Simulation summary

Within PBEsol, the Mn2Al5 (100) surface (P4/mbm) (film thickness 8.8 Å) (remark: doubtful: it includes the strain energy of another functional's geometry) is found to have a surface energy of 1.78 J/m².
the In5P2AsSb2 (11-20) surface (R3m) (film thickness 4.4 Å) was studied in r2SCAN, where its surface energy equals 0.40 J/m².
Within MACE-MPA-0 (machine-learned potential), the CoPd2Ni3 (010) surface (Amm2) (film thickness 7.5 Å) is found to have a surface energy of 1.90 J/m².
Within PBEsol, the (110) surface of AlN (F-43m) (4.6 Å film) is found to have a surface energy of 2.51 J/m².
Within SevenNet-l3i5 (machine-learned potential), the (100) surface of CaMnFeAs2 (I-4m2) (5.7 Å film) is found to have a surface energy of 0.99 J/m².
the BiTaTe4 (100) surface (Pmn21) (film thickness 3.9 Å) was studied in PW91 (remark: doubtful: it includes the strain energy of another functional's geometry), where its surface energy equals 0.13 J/m².
Within PBEsol, the MnP-type PtSi (010) surface (film thickness 5.4 Å) is found to have a surface energy of 1.71 J/m².
Within PBE, the HfSi (11-20) surface (P63/mmc) (film thickness 9.3 Å) is found to have a surface energy of 1.66 J/m².
the GdPt3 (111) surface (Pm-3m) (film thickness 4.7 Å) was studied in r2SCAN, where its surface energy equals 1.50 J/m².
Within PBEsol, the Au5CuSn6 (10-10) surface (P-3m1) (film thickness 7.5 Å) is found to have a surface energy of 0.77 J/m².
The (110) surface of WGeSi (I4mm) (9.3 Å film) was studied in PBE, where its surface energy equals 1.92 J/m².
Within PBEsol, the Li2HCl (11-20) surface (R-3m) (film thickness 15.0 Å) is found to have a surface energy of 0.31 J/m².
The (001) surface of VW2Si6 (Immm) (4.8 Å film) was studied in MACE-MPA-0 (machine-learned potential), where its surface energy equals 2.36 J/m².
Within PBEsol, the HfWO4 (010) surface (Cmmm) (film thickness 6.9 Å) is found to have a surface energy of 0.97 J/m².
the half-Heusler TaFeSb (110) surface (film thickness 6.3 Å) was studied in PBEsol (remark: doubtful: it includes the strain energy of another functional's geometry), where its surface energy equals 2.35 J/m².
Within r2SCAN, the PdNiGeSi (001) surface (P21) (film thickness 11.1 Å) is found to have a surface energy of 0.99 J/m².